Calculated properties

| formula | space group | functional | remark | bulk modulus [GPa] |
|---|---|---|---|---|
| Ti6CoCu5 | C2/m | MACE-MPA-0 (machine-learned potential) | doubtful: it relaxed to a cell whose proportions differ from the given one's by over 8% | 117 |
| Ba2YInAg2S2Se4 | C2/m | MACE-MPA-0 (machine-learned potential) | - | 37 |
| TiTa5Ni2 | P-4m2 | GGA-PBEsol | - | 208 |
| PdTl2BrCl5 | I4mm | GGA-PBEsol | - | 21 |
| Cd5ZnS4Se2 | Pmm2 | Stillinger-Weber (force field) | - | 62 |
| Ir2O2F3 | C2/c | GGA-PBEsol | - | 143 |
| Sr4SnP | P4/mmm | GGA-PBEsol | - | 32 |
| NbMo3Co3 | P-6m2 | PET-OMat-S (machine-learned potential) | - | 224 |
| SrScPt2Zn | I-4m2 | GGA-PBEsol | - | 94 |
| Eu2Mg4SiGe3 | Amm2 | PET-OMat-S (machine-learned potential) | - | 49 |
| YZrP2 | R-3m | PET-OMat-S (machine-learned potential) | - | 104 |
| Na3BaSr2AsSb2 | Amm2 | PET-MAD-S 1.6 (machine-learned potential) | - | 30 |
| YSc2Al6 | P6/mmm | GGA-PBEsol | - | 84 |
| Mg3Zn2CdSe3Te3 | Cm | PET-MAD-S 1.6 (machine-learned potential) | - | 46 |
| Ca3MgAg2 | P4/mmm | GGA-PBEsol | - | 34 |
| NaTl2BiI6 | R3 | GGA-PBEsol | - | 14 |
| Ca3Co4Ga2 | C2/m | GGA-PBEsol | - | 76 |
| Hf2SnS4Se2 | Cm | PET-MAD-S 1.6+D3(BJ) (machine-learned potential) | - | 32 |
| Ag2Cu2Al | P3m1 | PET-MAD-S 1.6 (machine-learned potential) | - | 107 |
| Pd5Ag2CuAuSn3 | Cm | PET-MAD-S 1.6 (machine-learned potential) | - | 107 |
| Sc3ZnAl2 | P4/mmm | GGA-PBEsol | - | 83 |
| Ag4Al3 | R3 | HSE | - | 91 |
| Cu2GaBSe2S2 | Ama2 | PET-MAD-S 1.6 (machine-learned potential) | - | 79 |
| TaNbVW | F-43m | GGA-PBEsol | - | 224 |
| InAl2C | P63/mmc | r²SCAN | - | 109 |
| BaMgO2 | Pnma | rigid-ion Morse (force field) | - | 80 |
| Ti4RuPd | P4/mmm | MACE-MPA-0 (machine-learned potential) | - | 168 |
| CrPt7 | Fm-3m | r²SCAN | - | 253 |
| MgTiZn2 | Fm-3m | GGA-PBEsol | - | 91 |
| ScCuSeS | Cm | r²SCAN | - | 83 |
| Sc5Ni4Zn | P4/mmm | SevenNet-0 (machine-learned potential) | - | 95 |
| Mg3Y2LuIr2Au | Amm2 | PET-MAD-S 1.6 (machine-learned potential) | - | 89 |